half-Heusler CoSnTa (F-43m), titanium substitutional on tantalum, site fraction 1/8 | DFT-PBEsol (remark: doubtful) | net spin moment of the cell 0.283 μB | largest spin moment on one atom 0.038 μB
CdZn3O4 (Pm), neutral Zn vacancy (site 1 of 6), 32-atom cell | SOGGA (remark: doubtful: the moment doesn't fit the electron count, so bands are partly filled on this k-mesh) | net spin moment of the cell 1.75 μB | largest spin moment on one atom 0.338 μB
As4Se3 (tetraarsenic triselenide) (R-3m), silicon substitutional on arsenic (3-fold site), site fraction 1/28 | HSE06+D3(BJ) (remark: doubtful) | net spin moment of the cell 0.000 μB | largest spin moment on one atom 0.000 μB
I4MoOTl (P1), neutral iodine vacancy (site 2 of 2), cell size N_atoms = 28 | PBEsol+SOC (remark: not the ground state; doubtful: the moment doesn't fit the electron count, so bands are partly filled on this k-mesh) | net spin moment of the cell 4.467 μB | largest spin moment on one atom 1.166 μB | largest orbital moment on one atom, in size 0.068 μB
AsLiO4Rb2 (Cmc21), fluorine substitutional on oxygen (site 3 of 3), site fraction 1/24 | optB88-vdW | net spin moment of the cell 1 μB | largest spin moment on one atom 0.338 μB
CsBr3 (cesium tribromide) (Pnma), tellurium substitutional on bromine (4-fold site), site fraction 1/24 | r2SCAN+D3(BJ) | net spin moment of the cell 1 μB | largest spin moment on one atom 0.370 μB
ScInMn2O6 (R3), Ge substituting for In, 1 in 4 | GAM | net spin moment of the cell 33 μB | largest spin moment on one atom 4.387 μB
Ge5Si6Sn5 (P3m1), antimony substitutional on germanium (site 5 of 5), site fraction 1/15 | DFT-PBEsol (remark: doubtful: the moment doesn't fit the electron count, so bands are partly filled on this k-mesh) | net spin moment of the cell 0.587 μB | largest spin moment on one atom 0.026 μB
Cd5MgSTe5 (P3m1), neutral antisite cadmium on the tellurium sublattice (site 1 of 5), cell size N_atoms = 36 | DFT-PBEsol (remark: doubtful) | net spin moment of the cell 0.455 μB | largest spin moment on one atom 0.059 μB
ZrSe3 (zirconium triselenide) (P21/m), iron substitutional on zirconium, site fraction 1/8 | DFT-r2SCAN | net spin moment of the cell 4 μB | largest spin moment on one atom 3.441 μB
FeZr3 (P4/mmm), zinc substitutional on iron, site fraction 1/8 | DFT-r2SCAN (remark: doubtful) | net spin moment of the cell 6.937 μB
As2Cs2HgK2 (R-3m), neutral antisite mercury on the arsenic sublattice, cell size N_atoms = 28 | vdW-DF-cx (remark: doubtful) | net spin moment of the cell 0.000 μB | largest spin moment on one atom 0.000 μB
Rb2GeAs2 (Ibam), neutral Rb vacancy, 30-atom cell | AM05 (remark: doubtful) | net spin moment of the cell 0.217 μB | largest spin moment on one atom 0.019 μB
β-gallium selenide, iron substitutional on gallium, site fraction 1/16 | rVV10 | net spin moment of the cell 3.088 μB | largest spin moment on one atom 2.835 μB
LiNiScSi (F-43m), neutral antisite lithium on the silicon sublattice, cell size N_atoms = 32 | DFT-r2SCAN | net spin moment of the cell 1.074 μB | largest spin moment on one atom 0.098 μB
alpha-gallium nitride, titanium substitutional on gallium, site fraction 1/24 | DFT-HSE06 (remark: doubtful) | net spin moment of the cell 1 μB
CrFO4P (C2/c), chlorine substitutional on oxygen (site 1 of 2), site fraction 1/16 | r2SCAN+rVV10 | net spin moment of the cell 9 μB | largest spin moment on one atom 2.107 μB
HKO (P21/c), neutral interstitial copper, cell size N_atoms = 24 | mBEEF | net spin moment of the cell 1 μB | largest spin moment on one atom 0.229 μB
F6Fr3Ir (Fm-3m), neutral francium vacancy (12-fold site), cell size N_atoms = 40 | DD-r2SCANH | net spin moment of the cell 1 μB | largest spin moment on one atom 0.217 μB
AgLiO4S (I-4), mercury substitutional on silver, site fraction 1/5 | LDA+U | net spin moment of the cell 1 μB | largest spin moment on one atom 0.494 μB
MgTe (magnesium telluride) (R3m), chlorine substitutional on tellurium (site 3 of 3), site fraction 1/12 | DFT (LDA) (remark: doubtful) | net spin moment of the cell 0.104 μB | largest spin moment on one atom 0.004 μB
Ga2Al6As5Sb3 (Cm), neutral Sb vacancy (site 1 of 3), 48-atom cell | DFT-HSE06 (remark: doubtful) | net spin moment of the cell 1 μB
Co5GaNi2 (Amm2), lead substitutional on gallium, site fraction 1/4 | DFT-PBEsol (remark: doubtful) | net spin moment of the cell 33.59 μB
Ga3Ge2O14Sr3Ta (P321), iron substitutional on germanium, site fraction 1/4 | TM | net spin moment of the cell 4 μB | largest spin moment on one atom 3.026 μB